DFT results

- amorphous indium gallium zinc oxide with an atomic ratio of In:Ga:Zn = 5:1:6, Zn atom (neighbours O at 1.92, 1.94 and 1.97 Å; H at 1.86 Å; nearest metal Zn at 2.95 Å; 1.86 Å from the defect) at an O vacancy holding one H (charge 0; as H on metal; the missing O was bonded to 2 In and 2 Zn; nearest metals In at 1.6 Å, In at 2.1 Å, Zn at 2.3 Å, Zn at 3.1 Å and Zn at 3.5 Å): LAK on r²SCAN geometries (remark: not checked against measurements; a learned potential made the glass; it may ionize in a larger cell; the isotropic part lacks core polarization; this form is never the stable one in HSE06) isotropic ⁶⁷Zn hyperfine coupling constant 22.4 MHz, ⁶⁷Zn hyperfine coupling A$_{xx}$ (smallest-magnitude principal value) 19.7 MHz, zinc-67 principal hyperfine parameter A of intermediate magnitude 20.1 MHz, largest-magnitude principal value of the ⁶⁷Zn hyperfine tensor 27.4 MHz
- amorphous ternary oxide containing gallium and zinc in a mole ratio of 2 to 1, Zn atom (neighbours O at 1.97, 1.97, 2.10 and 2.10 Å; nearest metal Ga at 2.84 Å; 3.76 Å from the defect) at an O vacancy holding one H (charge 0; as H on metal; the missing O was bonded to 2 Ga and 1 Zn; nearest metals Zn at 1.7 Å, Ga at 1.8 Å, Ga at 2.2 Å, Zn at 3.8 Å and Zn at 3.8 Å): HSE06 on r²SCAN geometries (remark: not checked against measurements; a learned potential made the glass; the structure isn't a minimum in HSE06; it may ionize in a larger cell; the isotropic part lacks core polarization; this form is never the stable one in HSE06) isotropic ⁶⁷Zn hyperfine coupling constant 28.8 MHz, ⁶⁷Zn hyperfine coupling A$_{xx}$ (smallest-magnitude principal value) 27.5 MHz, zinc-67 principal hyperfine parameter A of intermediate magnitude 28.1 MHz, largest-magnitude principal value of the ⁶⁷Zn hyperfine tensor 30.9 MHz